Computed values

Compound  System  Theory  Result
gaseous Pd(O2CH)2  name: bis(formato)palladium  ωB97X-D3(BJ)  net atomic charge of palladium in the Hirshfeld scheme 0.71 e; Hirshfeld charge on each formato ligand -0.35 e
gaseous PdCp(allyl)⁻  doublet, rearranged, anion of: (allyl)(cyclopentadienyl)palladium  ωB97X-D3(BJ)  net atomic charge of palladium in the Hirshfeld scheme 0.49 e; spin population (Hirshfeld) of the palladium atom 0.50